| crystal | space group | functional | volume [Å3/atom] |
|---|---|---|---|
| RbTaB2O6 | Pmn21 | r2SCAN | 14.0 |
| Sc5Ni4In | P4/mmm, no. 123 | r2SCAN | 16.9 |
| Ti2Ni4Al3 | P-3m1, no. 164 | r2SCAN | 12.9 |
| ZnTiO3 | R-3c | r2SCAN | 10.2 |
| LiBa2CuP2 | P-6m2, no. 187 | r2SCAN | 24.4 |
| KVCl3 | P63/mmc | r2SCAN+U+rVV10 | 24.3 |
| La3RuTl | P6_3/m, no. 176 | r2SCAN | 30.4 |
| V2ReSi | Ama2 | r2SCAN | 13.0 |
| Ti5CoSn3 | P6_3/mcm, no. 193 | r2SCAN | 17.7 |
| BaNi2Zn3 | Cmcm, no. 63 | r2SCAN | 17.7 |
| YNbON2 | P1, no. 1 | r2SCAN | 12.4 |
| ordered K0.5Na1.5ThTe3 | C2/m, no. 12 | r2SCAN+rVV10 | 34.3 |
| Ta4CTe8 | Pbam, no. 55 | r2SCAN+rVV10 | 25.9 |
| ordered In0.7Ga0.3 | P-1, no. 2 | r2SCAN | 24.6 |
| Ag2Ni2O5 | Fmmm, no. 69 | r2SCAN+U | 11.0 |
| Sr2Sn2N | P21/m | r2SCAN+rVV10 | 27.2 |